Simulation summary

formula	space group	system	theory	remark	mean magnitude of the group velocity on the Fermi surface [10⁵ m/s]
Ag1 Au1 Sn2	P4/mmm, tetragonal	constrained to the AgInSn2 lattice	HSEsol	doubtful	9.242
Au1 La2	Fm-3m, cubic	-	DFT (LDA)	doubtful	3.022